Calculated properties

When a vanadium antisite on the aluminum site in monoclinic AlO₄V (space group C2/m, monoclinic) is calculated with r2SCAN with HSE06 band edges, the zero phonon line (hole capture at charge +1) is 2.37 eV, the relaxation energy (hole capture at charge +1) is 0.53 eV, the mean phonon energy (hole capture at charge +1) is 89 meV, the emission peak if radiative (hole capture at charge +1) is 1.85 eV and the emission width at 300 K (hole capture at charge +1) is 0.53 eV.